formula & space group & theory & remark & energy of mixing from Sr4AsSbBr2 and Ba4AsSbBr2 in the P2/m structure [meV/atom] \\
\hline
Sr2Ba2AsSbBr2 & P2/m & vdW-DF-cx & doubtful: it includes the strain energy of another functional's geometry & 17.85 \\